According to GGA-PBEsol, the Sb_Zn defect in KZn2BO3Br2 in R32 (1 out of 14) has a substitution energy of 3.41 eV.

According to PET-OMat-S (machine-learned potential), Al2BPAs2(11-20) surface in P3m1 (d_slab = 9.4 Å) has a surface energy of 0.30 J/m2.

At the OFR2 level, the Bi_Sn defect in BaAuSn in P63/mmc (1 out of 8) shows a density of states within about 0.4 eV of the Fermi level of 0.753 states/eV per atom.

At the r²SCAN level, the Sn_Ni defect in Ti2Ni in Fd-3m (1 out of 8) shows a lattice constant a of 11.38 Å, a mean distance from the doped site to its 12 nearest neighbours of 2.811 Å and a change in volume per atom of 3.677 %.

According to GGA-PBEsol, Co2AgCu(100) surface in I4/mmm (d_slab = 8.9 Å) has a theoretical band gap of 0.00 eV.

At the PET-MAD-S 1.6 (machine-learned potential) level, the (010) surface of Cs2ZnSi in Cmcm (19.4 Å film) shows a surface energy of 0.37 J/m2.

At the GGA-PBEsol level, hafnium(III) nitride(10-10) surface in P63/mmc (d_slab = 10.8 Å) shows a work function of 3.86 eV. Experiment gives HfN (Fm-3m) a work function of 3.7 eV.

According to PET-MAD-S 1.6 (machine-learned potential), zirconium(II) bromide(10-11) surface in R-3 (d_slab = 14.5 Å) has a surface energy of 0.07 J/m2.

According to vdW-DF3-opt2, a neutral Ga-on-Au antisite (site 2 of 3) in Sr2Au4Zn3Ga in P-4m2 (30-atom cell) has a density of states within about 0.4 eV of the Fermi level of 0.422 states/eV per atom.

According to rVV10, a free-standing 2D crystal of Sn2PtS5Se in Cm (2-layer) (remark: doubtful) has an ionization potential of 6.09 eV.

According to rVV10, the Re_Sb defect (site 1 of 2) in hexagonal GST147 in P-3m1 (1 out of 12) (remark: doubtful) has a substitution energy of 2.22 eV.

According to HSE, V2CS(11-20) surface in R-3m (d_slab = 7.6 Å) has a theoretical band gap of 0.00 eV.

At the GGA-PBEsol level, Ta4V2MnCo5 in Amm2 shows a volume of 12.8 Å³/atom.

According to GGA-PBEsol, Al substituting for Co in CoC4N6 in Pnnm (1 in 4) has a net spin moment of the cell of 2 μB and a largest spin moment on one atom of 0.796 μB.

According to rev-vdW-DF2, HfTaS2Se2 in Cm has a density of states within about 0.4 eV of the Fermi level of 0.341 states/eV per atom.

At the r²SCAN level, the Ta_W defect in Nb5WC3 in P3m1 (1 out of 4) shows a substitution energy of -0.97 eV.

At the GGA-PBEsol level, the Mo_W^{0} defect (site 1 of 2) in NbW4MoC6 in P-6m2 (48 atoms per supercell, pure elements as reference) shows a formation energy of 0.04 eV.

According to HSE, the (001) surface of VAu8 in I4/mmm (4.0 Å film) (remark: not the ground state) has a density of states within about 0.2 eV of the Fermi level of 0.245 states/eV per atom and a largest spin moment on one atom of 2.720 μB.

According to r²SCAN, the Pd_Al defect in Al6Ge5 in R-3c (1 out of 24) has a substitution energy of 0.39 eV.

According to r²SCAN, the Bi_Si defect (next to 1 Co, 7 Sc and 1 Si) in Sc2CoSi2 in C2/m (doped with 25% bismuth) has a density of states within about 0.4 eV of the Fermi level of 0.597 states/eV per atom.

According to HSE, Hg2Zn3Se3Te2 in Cm has a theoretical band gap of 0.86 eV.

According to HSE, a free-standing 2D crystal of Hf2ZrS4Se2 has an electron affinity of 4.92 eV.

According to WC, the Sr_Ca defect in CaFeCoC2 in I-4m2 (1 out of 5) (remark: doubtful: it includes the strain energy of another functional's geometry) has a substitution energy of 0.23 eV.

According to HSE, Ba2Mg6Sn3(10-10) surface in P-62m (d_slab = 22.7 Å) (remark: doubtful: it includes the strain energy of another functional's geometry) has a surface energy of 0.55 J/m2.